{"compound": "stishovite (silica)", "system": "(001) facet, 6.7 Å film", "method": "r2SCAN", "surface energy γ [J m-2]": 3.05, "experiment": "SiO2 (amorphous): mean surface energy = 0.27 J/m² (surface enthalpy)"}
{"compound": "InB2P2As", "space_group": "I-4m2, no. 119", "system": "B_{P}^{×} defect, 30-atom cell, from the pure elements", "method": "PBE", "remark": "doubtful: it includes the strain energy of another functional's geometry", "E_f [eV]": 0.37}
{"compound": "BaNa2S2", "space_group": "P-3m1", "system": "neutral Na vacancy, 30-atom cell", "method": "r2SCAN", "total spin moment ms of the cell [Bohr magnetons]": 0.973, "highest spin moment of any atom [Bohr magnetons]": 0.078}
{"compound": "lutetium nickel borocarbide", "space_group": "I4/mmm, no. 139", "system": "(100) facet, 5.2 Å film", "method": "SevenNet-l3i5 (machine-learned potential)", "surface energy γ [J m-2]": 1.93}
{"compound": "Zn3SSeTe", "space_group": "P3m1, no. 156", "method": "PBE", "remark": "without LO-TO splitting", "top zone-centre optical mode [cm⁻¹]": 295}
{"compound": "SnGe", "space_group": "R-3m", "system": "(11-20) surface, 6.4 Å film, hydrogen-capped", "method": "LDA", "slab thickness between the outermost non-H nuclei [Å]": 4.507, "minimum interatomic distance excluding H atoms [Å]": 2.445}
{"compound": "HfNbAl6", "space_group": "C2/m, no. 12", "system": "(010) facet, 5.8 Å film", "method": "r2SCAN", "density of electronic states g(E) within roughly 0.2 eV on either side of the Fermi level [states/eV per atom]": 0.663}
{"compound": "iron palladium", "space_group": "R-3m, no. 166", "system": "Ni_{Pd} defect, 12.5% Ni", "method": "PBEsol", "cell length a [Å]": 2.652, "cell parameter along the c axis [Å]": 12.84, "average distance from the dopant site to its 12 nearest neighbors [Å]": 2.620, "relative change in mean atomic volume [%]": -2.237}
{"compound": "HfZr4N5", "space_group": "Immm", "method": "r2SCAN+rVV10", "density of electronic states g(E) within roughly 0.4 eV on either side of the Fermi level [states/eV per atom]": 0.300}
{"compound": "Zr2S3Se", "space_group": "P3m1", "system": "As substituting for S (site 2 of 3), 1 in 12", "method": "PBE+D3(BJ)", "cell length a [Å]": 3.627, "cell parameter along the c axis [Å]": 11.85, "average distance from the dopant site to its 3 nearest neighbors [Å]": 2.634, "relative change in mean atomic volume [%]": 1.077}
{"compound": "KTiPBr", "space_group": "R3m, no. 160", "system": "(11-20) facet, 5.7 Å film", "method": "PBEsol", "remark": "doubtful: the cells may differ in a second way, such as a distortion that only some of them made, so their differences needn't come from the stated change", "highest spin moment of any atom [Bohr magnetons]": 0.328}
{"compound": "monoclinic aluminum niobate", "method": "PBE", "remark": "doubtful: it includes the strain energy of another functional's geometry", "E_f [eV/atom]": -2.81}
{"compound": "cubic scandium nitride", "system": "C_{N} defect, 1 in 16", "method": "PBEsol", "cell length a [Å]": 4.476, "average distance from the dopant site to its 6 nearest neighbors [Å]": 2.255, "relative change in mean atomic volume [%]": 0.730}
{"compound": "Sc3Al2N5", "space_group": "C2/m, no. 12", "method": "PBEsol", "remark": "without LO-TO splitting", "top zone-centre optical mode [cm⁻¹]": 718}
{"compound": "Zn3CdCl8", "space_group": "R-3m", "system": "sheet, 2 layers", "method": "r2SCAN+D3(BJ)", "avg. NN distance rNN [Å]": 2.481, "thickness excluding van der Waals radii [Å]": 8.681, "average interlayer spacing [Å]": 5.891}
{"compound": "zinc-blende aluminum antimonide", "method": "PBE+D4", "calculated band gap [eV]": 1.26, "experiment": "band gap = 1.58 eV (indirect)"}